At the DFT-LDA level, AlB5N6 [R32] (+2% biaxial strain in the (0001) plane) shows a hole effective mass (harmonic mean over directions) of 0.984 m₀.

At the WC level, LaTaO4 [Cmmm] shows a formation energy from the elements of -3.19 eV per atom.

According to HSE06@PBE, ordered Ga<sub>0.5</sub>Al<sub>0.5</sub>N [Cm] has a calculated min. direct gap of 4.037 eV.

According to r2SCAN meta-GGA, CoPdSbAs [Pmm2] ((001) biaxial strain, ε = +2.4%) (remark: doubtful) has an E(ε) − E(0) of 10.37 meV atom⁻¹.